{"compound": "Mn2PtPd", "space_group": "Pmmm", "method": "DFT-PBEsol", "remark": "not the ground state", "total magnetic moment per atom [μ_B/atom]": 2.2}
{"compound": "Mo3ZrHf2N6", "space_group": "P-62m", "method": "DFT-r2SCAN", "calculated E_gap [eV]": 0.0}
{"compound": "In4CuIr", "space_group": "P4/mmm", "system": "neutral indium on the copper site, 24-atom simulation cell, with respect to the elemental phases", "method": "DFT-PBEsol", "ΔEf [eV]": 0.6}
{"compound": "GaInSc4N2(11-20) slab", "space_group": "P-6m2", "system": "6.4 Å thick layer", "method": "DFT-PBEsol", "E_vac − EF [eV]": 3.0}